{"formula": "rock-salt InN", "sg": "Fm-3m", "case": "(110) surface, 16.5 Å film", "xc": "PBE+D4", "WF [eV]": 4.4}
{"formula": "SnHfO3", "sg": "R-3", "case": "two-dimensional (2D) nanosheet, 1 layer", "xc": "rev-vdW-DF2", "cleavage energy [J m-2]": 0.2}
{"formula": "Bi2Se3 (bismuth selenide)", "sg": "Pnma", "case": "(100) surface, 11.7 Å film", "experiment": "bulk Bi2Se3 (tetradymite, R-3m): band gap = 0.27 eV (298 K)", "xc": "HSE06@PBE", "computed bandgap [eV]": 1.5}
{"formula": "TaNbN2Br2", "sg": "P3m1", "xc": "SevenNet-l3i5 (machine-learned potential)", "remark": "doubtful: it includes the strain energy of another functional's geometry", "E_f [eV per atom]": -0.5}
{"formula": "ordered Hf0.5Zr0.5O2", "sg": "Pmmn", "case": "(100) surface, 3.6 Å film", "xc": "PBEsol", "remark": "doubtful: it includes the strain energy of another functional's geometry", "specific surface energy [J m-2]": 1.1}
{"formula": "Sb2SSeTe", "sg": "R3m", "case": "neutral S on the Sb site (S_Sb) (6-fold site), 35-atom cell", "xc": "PBE+D3(BJ)", "computed HOMO-LUMO gap [eV]": 0.000}
{"formula": "BiSeCl (bismuth selenochloride)", "sg": "Pnma", "case": "(001) surface, 15.0 Å film", "xc": "AM05", "computed minimum direct band gap [eV]": 1.769}
{"formula": "MgGeN2 (magnesium germanium nitride)", "sg": "R-3m", "case": "(10-10) surface, 3.4 Å film", "xc": "PET-OMat-S (machine-learned potential)", "specific surface energy [J m-2]": 1.9}
{"formula": "zinc-blende GaSb", "sg": "F-43m", "case": "Ge substituting for Sb, 1 in 16", "xc": "PBEsol", "computed HOMO-LUMO gap [eV]": 0.000}
{"formula": "Rb3KSe2Br12", "sg": "P-4m2", "xc": "PBEsol+D3(BJ)", "remark": "doubtful: it includes the strain energy of another functional's geometry", "E_f [eV per atom]": -1.3}
{"formula": "ordered Si0.5Ge0.5", "sg": "C2/m", "case": "(001) surface, 6.7 Å film, hydrogen-capped", "xc": "HSE06@PBE", "computed minimum direct band gap [eV]": 2.300}
{"formula": "Nb2Cr2CN", "sg": "P21/m", "case": "(010) surface, 7.6 Å film", "xc": "PBEsol", "remark": "doubtful", "specific surface energy [J m-2]": 3.4}
{"formula": "rhombohedral bismuth", "case": "Sn substitutional (Sn_Bi), 12.5% Sn", "xc": "LDA", "N(E) within ~0.4 eV of E_F [states/eV per atom]": 0.395}
{"formula": "anti-ThCr2Si2-type La2BiO2", "case": "neutral La monovacancy (V_La), 25-atom cell", "xc": "PBE", "remark": "doubtful: the average over energy may be far from the value at the Fermi level itself, and can even change the other way", "N(E) within ~0.4 eV of E_F [states/eV per atom]": 0.290}
{"formula": "rock-salt AgCl", "sg": "Fm-3m", "case": "(001) surface, 21.8 Å film", "xc": "PW91", "specific surface energy [J m-2]": 0.2}
{"formula": "ordered Hf0.5Ti0.5Si", "sg": "P21/m", "case": "(010) surface, 3.7 Å film", "xc": "LDA", "remark": "doubtful: it includes the strain energy of another functional's geometry", "specific surface energy [J m-2]": 2.3}